interstitially incorporated La in amorphous Si₃N₄, averaged over cells with only the lowest-energy site of each counted | PBEsol on r²SCAN geometries (remark: not checked against measurements; a learned potential made the glass; the guest binds to a flaw of the glass in some cells; a charge between them is left out, as it didn't stay on the guest) | transition level ε(3+/1+) measured from the VBM: 0.78 eV
reaction MoF₅Cl(g) + e⁻ → MoF₅⁺(g) + Cl⁻(g) + e⁻ | PBE0-D3(BJ)//ωB97X-D3(BJ) (remark: not checked against measurements) | minimum energy thermochemically required for the reaction at 0 K: 8.58 eV
bare α-Al₂O₃(0001) slab, ordered monolayer of the carboxylic acid C7H6O2 (R-COOH → RCOO* + H*, R = phenyl, H* on a surface anion), 2-molecule cell, 3.41 molecules/nm² | BEEF-vdW on rev-vdW-DF2 geometries (remark: this kind of calculation missed its lab check; such changes were mostly too negative) | work function change upon coating (vacuum level shift, no band bending): -1.20 eV
polar orthorhombic (Pca21) ZrO2 with Sr on 3.12% of the cation sites and compensating vacancies on 1.56% of the O sites, (001) film at +3% biaxial strain, one quasi-random Zr31SrO63 cell, uniform polarization reversal with the polar and spacer layers swapping roles | r²SCAN+rVV10 (remark: not checked against measurements) | reaction energy of polarization switching, E_final − E_initial, without dopant rearrangement: 9.8 meV per formula unit | c-axis spontaneous polarization, half the polarization change on switching: 35.9 μC/cm²
In-Zn-O in the amorphous phase (In:Zn at. ratio 1:3), In atom (bonded to 4 O; 3.05 Å from the defect) at interstitial H (charge -1; as H on metal; nearest metals Zn at 1.7 Å, Zn at 1.7 Å, Zn at 2.6 Å, In at 3.0 Å and Zn at 3.1 Å) | LAK on r²SCAN geometries (remark: such values missed their lab check, which had only other elements; a learned potential made the glass; usually not the lowest form at this charge; includes a lasting rearrangement of the glass) | C_Q (e²qQ/h) of ¹¹⁵In: 127 MHz
Ag on the Si site at the Σ11 (113)[1-10] symmetric tilt grain boundary of fluorite-structured CoSi₂, 1.07 solute atoms/nm² | RPBE (remark: not checked against measurements) | segregation energy at the most favourable site relative to the corresponding bulk CoSi₂ site, negative if bound: -1.34 eV
gaseous W(OMe)⁺, quintet, cation of: methoxotungsten | ωB97X-D3(BJ) | R_W–O: 1.790 Å
parallel bilayer of ZrS2 on GaSe with its upper layer shifted 1/6 of the cell's long diagonal from AbbA AbC stacking, sites lettered from the bottom, anions in capitals, strained to a common lattice, AbbA BcA is at 1/3 | r²SCAN+rVV10 (remark: not checked against measurements) | relative energy (AbbA BcA stacking taken as zero): 43.26 meV per unit cell | van der Waals gap (distance between facing atomic planes): 3.475 Å | Δφ (electrostatic potential in vacuum, above minus below): -115.6 mV
gaseous Cd(OH)2⁺, doublet, cation of: dihydroxocadmium | ωB97X-D3(BJ) | Hirshfeld charge q(Cd): 0.91 e | min. Hirshfeld charge, single OH ligand: -0.19 e | max. Hirshfeld charge per OH ligand: 0.28 e | integrated spin density on the Cd atom (Hirshfeld partitioning): 0.02 | lowest Hirshfeld fragment spin population of a hydroxo (OH) ligand: 0.01 | maximum integrated Hirshfeld spin density on one hydroxyl ligand: 0.97
reaction Ni(CH3N(CH3)CH2C(CH3)O)(dmap)* → Ni(dmap)* + CH3N(CH3)CH2C(CH3)O* on Si-terminated NiSi2(111), dmap: 1-dimethylamino-2-propoxide | r²SCAN+rVV10//rev-vdW-DF2 (remark: the same calculation in rev-vdW-DF2 missed its lab check) | reaction barrier measured from the adsorbed reactant: 0.45 eV
gas-phase dissociative electron attachment e⁻ + TiCl(NMe2)2 → Ti(NMe2)2 + Cl⁻ | r²SCAN-D4//ωB97X-D3(BJ) (remark: not checked against measurements) | minimum energy thermochemically required for the reaction at 0 K: 1.56 eV
single O₂ molecule in an interstitial position in amorphous 1:1 Ga-Zn oxide, cavity-adjacent position occupied in the 0 charge state by spin-triplet O₂, both O atoms uncoordinated by metal | HSE06 (relaxed in HSE06) (remark: a learned potential made the glass; not checked against measurements, and a related check on crystals missed; one site in one model) | transition level ε(0/1−) measured down from the CBM: 0.70 eV
fully H-covered Si(111) surface (one terminal H per first-layer Si), band of the bend of SiH bonded to three Si (8 modes per cell) at the reacting site after the step Si-H* + Hf(NEtMe)4 → Si-Hf(NEtMe)3* + HNEtMe, 1.2 nm² supercell | DFT-PBEsol (remark: the product may have lower forms) | intensity-weighted band center in the harmonic approximation: 591 cm^-1
amorphous InGaZnO_x (In/Ga/Zn molar ratio 1/3/6), O atom (neighbours Zn at 1.82 Å (which has 4 O), Zn at 1.89 Å (4 O), Zn at 1.91 Å (4 O); 2.63 Å from the defect) at an O vacancy (charge +2; the missing O was bonded to 1 Ga and 2 Zn; nearest metals Zn at 1.9 Å, Ga at 2.4 Å, Zn at 2.5 Å, Ga at 2.8 Å and Zn at 3.6 Å), broadened by 1 eV, energy scale aligned to the experimental peak of ZnO | LAK with a full core hole on r²SCAN geometries (remark: not checked against measurements; a learned potential made the glass) | X-ray absorption cross-section σ at O K-edge peak 1 of 5: 0.72 Mb | σ_peak (O K-edge, 2nd of 5 peaks): 0.76 Mb | O K-edge absorption cross section at the 3rd of 5 peaks: 0.62 Mb | maximum cross-section of the 4th of 5 peaks in the O K-edge absorption spectrum: 0.50 Mb | maximum cross-section of the 5th of 5 peaks in the O K-edge absorption spectrum: 0.70 Mb
NiAl(110) with 4.3 Br per nm² on the terrace, etch step *AlBr + *Br → AlBr2(g) (the Al is an adatom, and takes Br from the terrace), surface unit cell of 0.92 nm² | RPBE//r²SCAN+rVV10 (remark: not checked against measurements) | reaction energy with the adsorbed products as the final state: -0.34 eV | E(adsorbed product, lowest form found) − E(reactant state): -0.34 eV
amorphous Si₃N₄ film surface with NH₂ and NH site densities of 4.3 and 4.3 nm⁻², respectively, reaction N-H* + MoCl5 → N-MoCl4* + HCl at a full inhibitor layer of trichloro(propyl)silane (bound by Si(nPr)Cl3 + H* → SiC3H7Cl2* + HCl; 2.6 per nm²), lateral cell area 1.16 nm², under 10 Pa of gas | transition-state theory on r²SCAN+rVV10 (remark: not checked against measurements; from a constrained structure, not a true saddle; its edge-sharing tetrahedra may be unusually reactive; one patch of a glass that a learned potential made; the slab has a lower form; with estimated vibrations) | log10 of the site-normalised net rate (s⁻¹) at 250 °C, parallel reactions not considered: -13.4 | log10 of the site-normalised net rate (s⁻¹) at 400 °C, parallel reactions not considered: -10.9 | log10 of the site-normalised net rate (s⁻¹) at 550 °C, parallel reactions not considered: -9.2
product complex of the vapor-phase ligand redistribution InF₃ + Zn(C₂H₅)₂ → In(C₂H₅)F₂ + Zn(C₂H₅)F, total electron spin 0 | PW6B95-D3(BJ)//ωB97X-D3(BJ) (remark: not checked against measurements) | ΔH(298 K) relative to separated reactants: -249.2 kJ/mol
SiH₄/Mo(111) adsorption system | detailed balance with unit sticking on r²SCAN+rVV10//rev-vdW-DF2 (remark: the same calculation in rev-vdW-DF2 missed its lab check on binding energies; some starts fell apart, so it may be short-lived) | log10(k_des/s⁻¹) at 200 °C: -1.9 | log10(k_des/s⁻¹) at 300 °C: 1.0 | log10(k_des/s⁻¹) at 400 °C: 3.0
CH₃F on Ru(0001) bearing a (2×2) quarter layer of O at hcp sites, undissociated, 0.99 molecules/nm² | rev-vdW-DF2 (remark: not checked against measurements) | adsorption energy, defined as E(adsorbate/surface) − E(surface) − E(free adsorbate): -0.46 eV
Si₀.₅Ge₀.₅(100)(2×1) surface with one hydrogen atom bonded to each end of every dimer, O atom (in C5H3F6O2; bonded to H and C; donating an H bond to O) of reacted hexafluoroacetylacetone (enol) (turned into C5H3F6O2 (with H from the slab, on Si)), surface concentration Γ = 0.82 nm⁻² | r²SCAN ΔSCF on r²SCAN+rVV10 geometries (remark: not checked against measurements; one random arrangement of the alloy; other products may be lower) | core-level O 1s binding-energy shift (relative to O bonded to H and C in gaseous Hhfac): -2.29 eV | initial-state part of the O 1s shift (relative to O bonded to H and C in gaseous Hhfac): -1.21 eV | final-state (screening) part of the O 1s shift (relative to O bonded to H and C in gaseous Hhfac): -1.08 eV
amorphous InGaZnO_x (In/Ga/Zn molar ratio 2/1/1), O atom (bonded to 1 In, 2 Ga and 1 Zn; 3.89 Å from the defect) at interstitial H (charge -1; as a hydroxyl; nearest metals In at 2.6 Å, In at 2.7 Å, Zn at 2.8 Å, Ga at 2.8 Å and Zn at 3.2 Å) | DFT (r2SCAN) (remark: not checked against measurements; a learned potential made the glass; it may ionize in a larger cell; metals trap two of the electrons, and in HSE06 such forms are almost never as stable as charge +1; without the cell's charged background, about 0.2 eV higher per unit of positive charge; with the core hole its sign may differ) | initial-state ΔBE(O 1s) vs. the O mean in the defect-free film: 0.49 eV | initial-state chemical shift of the O 1s XPS binding energy from the same atom's defect-free value: 0.04 eV
iridium (Ir) [Fm-3m, No. 225], free-standing 1.69 nm diameter [110] nanowire, longitudinal transport at 300 K, 43 atoms per period | DFT (r2SCAN) (remark: not checked against measurements; the k-mesh may miscount a channel) | Sharvin conductance at a Fermi-level offset of -0.2 eV: 47.4 G₀ | Sharvin conductance at a Fermi-level offset of -0.1 eV: 43.6 G₀ | Sharvin conductance at a Fermi-level offset of +0.1 eV: 44.4 G₀ | Sharvin conductance at a Fermi-level offset of +0.2 eV: 41.1 G₀
S adatom defect in free-standing monolayer WSe₂ (2H phase) | r²SCAN+rVV10 (remark: the same atoms are lower as another defect; not checked against measurements) | E_form of the neutral defect relative to bulk α-S: 1.44 eV
ion-pair dissociation of gaseous ZnH into Zn⁺ and H⁻ by electron impact | ωB97M-V//ωB97X-D3(BJ) (remark: not checked against measurements) | minimum energy thermochemically required for the reaction at 0 K: 9.57 eV
ZB gallium(III) arsenide, substitutional Mg on the Ga site (Mg_Ga), defect charge of -1 | DFT (r2SCAN) | diagonal element of the isotropic on-site force-constant matrix of Mg: 7.6 eV/Å²
CH(SiCl₃)CHCHCHCH ring adsorbed on the Si-terminated (011) face of RhSi in the MnP structure (cell setting b < a < c) | RPBE//rev-vdW-DF2 (remark: the same calculation in rev-vdW-DF2 missed its lab check) | energy of adsorption (negative = exothermic): -0.47 eV | ΔEf [HCl(g)/SiH₄(g)/CH₄(g)/H₂(g) reference]: 4.04 eV
the gas-phase reaction HF + cyclo[OSiH2OSiH2] → HOSiH2OSiH2F, second reactant: a molecular model of a siloxane ring of two Si; surface modeled: silica | ωB97M-V//ωB97X-D3(BJ) | Eckart tunnelling correction κ for the highest-energy TS at 100 °C: 1.5 | Eckart tunnelling correction κ for the highest-energy TS at 200 °C: 1.3 | Eckart tunnelling correction κ for the highest-energy TS at 300 °C: 1.2 | Eckart tunnelling correction κ for the highest-energy TS at 400 °C: 1.1
neutral Na atom interacting with a neutral Tc atom in vacuum, head-on approach along the lowest potential curve found, at the stated c.m. energy | scalar-relativistic CCSD(T) (remark: not checked against measurements) | distance of closest approach at 10 eV: 1.528 Å | distance of closest approach at 30 eV: 1.253 Å | distance of closest approach at 100 eV: 0.956 Å | distance of closest approach at 1000 eV: 0.4908 Å | distance of closest approach at 3000 eV: 0.322 Å
wurtzite gallium(III) nitride, Sc–H defect pair (Sc_Ga–Hᵢ), charge -1, Cs symmetry, local vibrational mode: the 3rd highest of 4 | DFT (r2SCAN) | deuterium isotopic shift Δν in the harmonic approximation (D substituted for the defect H): -314.5 cm^-1 | harmonic frequency ratio r = ω(H)/ω(D) for deuterium substitution of the defect's hydrogen: 1.356
Ta at the coincidence interface of Cu(111) with N-terminated WC-type TaN(0001), substituting on the most compressed Cu site, one solute atom per 0.66 nm², matched at 4:3 surface cells, rotated by 30°, TaN strained by -0.6% and -0.6% | DFT (r2SCAN) (remark: not checked against measurements; an idealized interface, with no sites tried inside the TaN; the two sides sheared, so it depends on the coverage) | E_seg relative to a substitutional site in bulk Cu (negative if bound): 0.01 eV
amorphous SiO2 with 4.1 OH per nm², reaction [C6H5O3P]H* + MoCl5 → [C6H5O3P]MoCl4* + HCl at a full inhibitor layer of phenylphosphonic acid (bound by PhPO3H2 + OH* → PC6H6O3* + H2O; 3.4 per nm²), 1.45 nm² cell | r²SCAN+rVV10 (remark: not checked against measurements; from a constrained structure, not a true saddle; one patch of a glass that a learned potential made; the products lie above the transition state; the slab has a lower form) | transition-state energy relative to the separated reactants: -0.03 eV
In-doped zinc-blende GaN (33.3% of cations replaced), fully relaxed Ga₃₂In₁₆N₄₈ supercell, one special quasi-random structure | DFT (LDA) (remark: not checked against measurements) | a lattice parameter: 4.615 Å